Q: What does PBEsol + transition-state theory with r²SCAN vibrations give for the Y atom adsorbed on the Y termination of CrB-type YSi(010) (unreconstructed, termination with the lowest surface energy) (remark: the same calculation in r2SCAN missed its lab check on pure metals' adatoms; this ideal face wouldn't be stable in equilibrium)?
A: The log10 of the defect diffusivity perpendicular to [001] in cm²/s at 300 °C is -11.9, the lg(δD) for surface mass transport, δD in cm³/s, T = 100 °C, across [001], stoichiometric crystal is -59.7, the lg(δD) for surface mass transport, δD in cm³/s, T = 300 °C, across [001], stoichiometric crystal is -42.0 and the lg(δD) for surface mass transport, δD in cm³/s, T = 400 °C, across [001], stoichiometric crystal is -37.0.

Task: estimate the TASK on r²SCAN geometries result for Fd-3m Si_(1−x)Pb_x with x = 1.56% (7.7×10²⁰ substitutional Pb atoms per cm³) (periodic dopants in the neutral charge state, lattice vectors of the r2SCAN-relaxed undoped host, spin-orbit effects omitted) (remark: not checked against measurements).
Answer: number of free carriers each dopant contributes to the host bands 0.00

Q: What does DFT-LDA give for polar orthorhombic (Pca21) HfO$_2$ ((001) epitaxial film, in-plane biaxial strain +1%) (remark: not checked against measurements)?
A: The average low-frequency dielectric constant at constant strain is 22.0, the static dielectric constant perpendicular to the film plane at constant strain is 21.5, the one third of the trace of the optical dielectric tensor is 5.16, the clamped static relative permittivity along a (long axis) is 19.7, the b-axis static k value at fixed strain is 24.8 and the static dielectric constant along the polar c axis at fixed strain is 21.5.

Task: estimate the r²SCAN ΔSCF on r²SCAN+rVV10 geometries result for a Si atom (in ClSi; bonded to Cl, and to 4 W of the surface) of reacted SiCl4 (split into ClSi (on W) and 3 × Cl (on W)) on bare W(110) (coverage 0.88 per nm²) (remark: its lab check passed, but had no case like this; other products may be lower).
Answer: Si 2p3/2 binding energy (referenced to the Fermi level, calibrated to one measured line) 99.34 eV

Q: What does DFT (r2SCAN) give for Au migration by the interstitial mechanism in β-Si3N4 [P63/m] (path: the lowest for long-range travel along one line, charge +1) (remark: not checked against measurements)?
A: The activation energy for migration under hydrostatic strain, volume change -1.5% is 0.219 eV, the activation energy for migration under hydrostatic strain, volume change +1.5% is 0.215 eV, the E$_m$ at -2% biaxial (001) in-plane strain is 0.253 eV, the E$_m$ at +2% biaxial (001) in-plane strain is 0.184 eV, the migration energy at -1% strain under uniaxial stress along [100] is 0.217 eV and the migration energy at +1% strain under uniaxial stress along [100] is 0.208 eV.

Task: estimate the harmonic transition-state theory on RPBE//rev-vdW-DF2 result for HCN* → CH* + N* on Ru(0001) precovered with 9.8 × 10¹⁴ CH cm⁻² (1.02 nm² of surface per periodic cell).
Answer: log10(k$_f$/s⁻¹) at 200 °C 4.0, log10(k$_f$/s⁻¹) at 300 °C 5.6, log10(k$_f$/s⁻¹) at 400 °C 6.7 and log10 of the reverse reaction rate per site in s⁻¹ at unit coverages and 300 °C 0.5

Task: estimate the LAK on r²SCAN geometries result for an O atom (bonded to 1 In and 2 Ga at 1.88 to 2.15 Å) in a-InGaZnO$_4$ cooled at a rate of 270 × 10¹² K/s (no defects, quench #4) (remark: such values missed their lab check; a learned potential made the glass; the sign means little, as η is near 1).
Answer: C_Q (e²qQ/h) of ¹⁷O 5.00 MHz

Task: estimate the r²SCAN+rVV10//rev-vdW-DF2 result for the elementary step CH$_3$OH* → CH$_3$O* + H* on Mo(110) precovered with 2.3 cyclopentadienyl groups per nm² (1.75 nm² of surface per periodic cell) (remark: the same calculation in rev-vdW-DF2 missed its lab check on clean surfaces' barriers; the barrier may be too high, as the path starts above the reactants' lowest state).
Answer: intrinsic activation energy of the surface step, from the adsorbed reactant 0.41 eV and reverse activation energy relative to the separately adsorbed products 2.08 eV